Calculated properties

formula & case & functional & atomic spin population (Voronoi partitioning) [electrons] \\
\hline
4H-silicon carbide & F–vacancy defect pair (F$_{C}$–V$_{Si}$), 4H polytype, charge +1, spin 1, on the hexagonal site of Si and the quasi-cubic site of C, about Cs symmetry, nucleus: Si with 4 C at 1.83 to 1.90 Å, 1.83 Å from the atom with the most spin, mean of 2 alike, the higher in isotropic coupling's size of 2 such & PBEsol on HSE06 geometries & 0.015 \\
c-silicon & Ru at an interstitial site (Ru$_{i}$), charge 0, spin 1, about Td symmetry, nucleus: Si with 4 Si at 2.35 to 2.36 Å, 4.52 Å from the atom with the most spin, mean of 12 alike & DD-PBE0 on HSE06 geometries & 0.015 \\